Simulation summary

r²SCAN gives intermetallic Zr$_2$AuIn$_2$ [No. 43] a volume per atom of 21.5 Å^3/atom.